DFT results

YNb2Al4 (I4/mmm, No. 139) was studied in DFT (PBEsol), where its calculated bandgap equals 0.00 eV. Within PET-OMat-S (machine-learned potential), silver metaphosphate (R-3, No. 148) (remark: without LO-TO splitting) is found to have a highest phonon wavenumber at q = 0 (without LO–TO splitting) of 844 1/cm. Within v2-sregTM, Ir5Ni (Amm2, No. 38) is found to have a D(E) averaged from about 0.2 eV below to about 0.2 eV above E_F of 1.365 states/eV per atom. Within DFT (r2SCAN), AgCdPS4 (I-4, No. 82) is found to have a cell volume per atom of 24.4 Å^3/atom. CaCuBi (P4/nmm, No. 129) was studied in DFT (r2SCAN), where its cell volume per atom equals 24.4 Å^3/atom. PtRu8 (I4/mmm, No. 139) was studied in DFT (r2SCAN), where its unit-cell edge length a equals 8.062 angstrom, its c-axis lattice parameter equals 3.800 angstrom, its mass per unit volume equals 13.49 g/cc and its average distance from each atom to its closest neighbor equals 2.639 angstrom. Within rev-vdW-DF2, Ca2Al2S5 (P-3m1, No. 164) is found to have an elastic stiffness coefficient c13 of 21.51 GPa, an elastic stiffness coefficient c33 of 56.90 GPa, an elastic stiffness coefficient c44 of 16.96 GPa and a Poisson's ratio from the Hill-averaged bulk and shear moduli of 0.275. Within TASK, beta-MoB (Cmcm) (+0.5% biaxial strain in the (100) plane) is found to have a D(E) averaged from about 0.2 eV below to about 0.2 eV above E_F of 0.410 states/eV per atom and a mean magnitude of the group velocity on the Fermi surface of 6.205 10⁵ m/s. Mg4PdRh (Cmmm, No. 65) was studied in DFT (PBEsol), where its D(E) averaged from about 0.2 eV below to about 0.2 eV above E_F equals 0.397 states/eV per atom. Within DFT (PBEsol), Rh2B3 (P63/mmc, No. 194) is found to have a bulk modulus B of 277 GPa. Within hybrid DFT (HSE06), Pt7Cu (Fm-3m, No. 225) (at 2.5 GPa) is found to have a calculated bandgap of 0.00 eV. ZrMnIrSn (F-43m, No. 216) (on the lattice of TiMnIrSn) was studied in MACE-MPA-0 (machine-learned potential), where its Hill shear modulus equals 51.66 GPa, its E_VRH equals 145.2 GPa, its elastic stiffness coefficient c11 equals 267.7 GPa, its elastic stiffness coefficient c12 equals 249.6 GPa, its elastic stiffness coefficient c44 equals 132.1 GPa and its Poisson's ratio from the Hill-averaged bulk and shear moduli equals 0.405. Hf2TiRuO8 (C2/m, No. 12) was studied in DFT (r2SCAN), where its E_f equals -3.02 eV per atom. PdSnS (Pca21, No. 29) was studied in DFT (PBEsol), where its E_f equals -0.56 eV per atom. GdLa3O (P4/mmm, No. 123) was studied in PBEsol+U, where its calculated bandgap equals 0.00 eV. Within hybrid DFT (HSE06), Ba5AuZn4 (P4/mmm, No. 123) (-1.5% uniaxial strain along [100]) is found to have a calculated bandgap of 0.00 eV. La2BiTe (Cmme) (+1.5% biaxial strain in the (001) plane) was studied in hybrid DFT (HSE06), where its cell volume per atom equals 35.7 Å^3/atom. Within DFT (r2SCAN), PtRh3Al (Imm2, No. 44) is found to have an E_f of -0.41 eV per atom. In3GaAs2Sb2 (Fmm2, No. 42) (+0.75% biaxial strain in the (001) plane) was studied in DFT (PBEsol), where its maximum first-shell In–neighbour separation r_max equals 2.791 angstrom and its out-of-plane strain normal to (001) equals -0.807 %. Within hybrid DFT (HSE06), In3Al2P4As (R3m, No. 160) (remark: doubtful: it includes the strain energy of another functional's geometry) is found to have an E_f of -0.45 eV per atom. Ca4PS2Cl (I4/mmm, No. 139) was studied in DFT (PBEsol) (remark: without LO-TO splitting), where its highest phonon wavenumber at q = 0 (without LO–TO splitting) equals 308 1/cm. Within rVV10, 1T-NbS2 (P-3m1) (at 0.5 GPa) is found to have a cell volume per atom of 19.7 Å^3/atom. Within N12-SX, silicon diselenide (P-3m1, No. 164) (on the lattice of SiS2) is found to have a calculated E_g (direct) of 2.093 eV. BaCaPH (P63mc, No. 186) was studied in PBEsol+D3, where its E_f equals -0.92 eV per atom.